{"compound": "Ni2HfSrSb2", "space_group": "R3m", "method": "DFT-PBE", "remark": "doubtful", "unit-cell parameter c [angstrom]": 24.41}